{"formula": "Mg₃MnScN₄", "sg": "Cm, monoclinic", "xc": "HSE06", "maximum on-site magnetic moment [μB]": 3.39, "saturation magnetization [T]": 0.00, "energy of the lowest non-ferromagnetic order relative to the ferromagnetic state [meV per magnetic atom]": -24}
{"formula": "Cu₂IrO₅", "sg": "C2/c, monoclinic", "xc": "r2SCAN", "maximum on-site magnetic moment [μB]": 0.75, "saturation magnetization [T]": 0.00, "modulus of the electron spin polarization P(EF) [%]": 0.00, "energy of the lowest non-ferromagnetic order relative to the ferromagnetic state [meV per magnetic atom]": -57}
{"formula": "Ga2RuO5", "sg": "C2/c", "xc": "r2SCAN", "maximum on-site magnetic moment [μB]": 0.92, "saturation magnetization [T]": 0.00, "modulus of the electron spin polarization P(EF) [%]": 0.00}
{"formula": "TlFeTe₂", "sg": "P2₁/c, monoclinic", "xc": "r2SCAN+rVV10", "maximum on-site magnetic moment [μB]": 3.32, "saturation magnetization [T]": 0.00, "energy of the lowest non-ferromagnetic order relative to the ferromagnetic state [meV per magnetic atom]": -249}
{"formula": "GdV", "sg": "Cmcm, orthorhombic", "xc": "r2SCAN", "maximum on-site magnetic moment [μB]": 7.60, "saturation magnetization [T]": 1.92, "modulus of the electron spin polarization P(EF) [%]": 14}
{"formula": "Ti₃Zn₂N", "sg": "P4₁32, cubic", "xc": "r2SCAN", "maximum on-site magnetic moment [μB]": 0.46, "saturation magnetization [T]": 0.33, "modulus of the electron spin polarization P(EF) [%]": 45, "energy of the lowest non-ferromagnetic order relative to the ferromagnetic state [meV per magnetic atom]": 9}
{"formula": "lithium superoxide (LiO₂)", "sg": "Cccm, orthorhombic", "xc": "r2SCAN", "maximum on-site magnetic moment [μB]": 0.30, "saturation magnetization [T]": 0.00}
{"formula": "Y2Mn3Se3Br6", "sg": "R3c", "xc": "r2SCAN", "remark": "the magnetic order is undecided", "maximum on-site magnetic moment [μB]": 4.24, "saturation magnetization [T]": 0.00, "energy of the lowest non-ferromagnetic order relative to the ferromagnetic state [meV per magnetic atom]": -96}
{"formula": "CaNiScO₄", "sg": "P2₁/c, monoclinic", "xc": "r2SCAN+U", "maximum on-site magnetic moment [μB]": 1.05, "saturation magnetization [T]": 0.00, "energy of the lowest non-ferromagnetic order relative to the ferromagnetic state [meV per magnetic atom]": -7}
{"formula": "ScNi2Al2Si", "sg": "P6/mmm", "xc": "r2SCAN", "remark": "the magnetic order is undecided", "maximum on-site magnetic moment [μB]": 0.09, "saturation magnetization [T]": 0.02, "modulus of the electron spin polarization P(EF) [%]": 2}
{"formula": "Cs2MnBr4", "sg": "P42/nnm", "xc": "r2SCAN", "maximum on-site magnetic moment [μB]": 4.34, "saturation magnetization [T]": 0.00, "energy of the lowest non-ferromagnetic order relative to the ferromagnetic state [meV per magnetic atom]": -0.9}
{"formula": "Cr₂IrSe₅", "sg": "Cm, monoclinic", "xc": "r2SCAN+rVV10", "remark": "the magnetic order is undecided", "maximum on-site magnetic moment [μB]": 2.89, "saturation magnetization [T]": 0.00, "modulus of the electron spin polarization P(EF) [%]": 0.00, "energy of the lowest non-ferromagnetic order relative to the ferromagnetic state [meV per magnetic atom]": -20}